First-principles data

Formula; Space group; Case; Functional; Result
PdPtTe2Se2; Pm; neutral platinum vacancy, 24-atom cell; LDA; density of states within about 0.4 eV of the Fermi level 0.458 states/eV per atom
CsCNS; Pnma; substitutional gallium impurity at the carbon site, 1 in 8; HSE06; "theoretical gap between filled and empty levels 2.291 eV; net spin moment of the cell 1 μB; largest spin moment on one atom 0.578 μB"